Simulation summary

Task: estimate the ωB97X-D3(BJ) result for the gas-phase insertion ReCl5 + SiCl2 → Re(SiCl3)Cl4 (remark: an atom bridges the metal and another atom in the product).
Answer: partial charge on the product's rhenium atom (Hirshfeld scheme) 0.31 e and partial charge on the product's silicon atom (Hirshfeld scheme) 0.27 e